Simulation summary

Calculations on BaCaLuAsO6 (space group P4/nmm) with PBE+D3(BJ) (remark: doubtful: it includes the strain energy of another functional's geometry) yield an E_f of -2.62 eV/atom. With DFT (PBEsol), we obtain for Co4 Cu2 Ni1 Ru1 (space group P2/m) an E_f of 0.19 eV/atom. With SevenNet-0 (machine-learned potential), we obtain for ordered GaP0.5Sb0.5 (space group P-4m2) (ordered P-4m2 structure with 33% unlike-atom pairs) an E_f of -0.24 eV/atom. With MACE-MPA-0 (machine-learned potential), we obtain for B1 In3 N4 (space group P3m1) an E_f of 0.21 eV/atom. Calculations on Li4In2GaAs (space group R-3m) with AM05 yield an E_f of -0.30 eV/atom. Calculations on Al1 Cu2 In1 O4 (space group P2/m) with DFT-LDA yield an E_f of -1.75 eV/atom. Calculations on C1 Nb1 Ta1 (space group P3m1) with DFT (PBEsol) yield an E_f of -0.61 eV/atom. Calculations on Ir1 O1 Te1 (space group P3m1) with DFT (PBE) yield an E_f of 0.04 eV/atom. With DFT (PBEsol), we obtain for Mo1 Nb2 O6 (space group P42/mnm) an E_f of -2.40 eV/atom. Calculations on S2 Se2 Ta1 W1 (space group P-6m2) with DFT-LDA (remark: doubtful: it includes the strain energy of another functional's geometry) yield an E_f of -0.88 eV/atom. Calculations on C2 Si3 (space group Imm2) with rev-vdW-DF2 yield an E_f of 0.44 eV/atom. Calculations on Cl1 Cu2 N1 (space group C2) with DFT (PBEsol) yield an E_f of 0.26 eV/atom.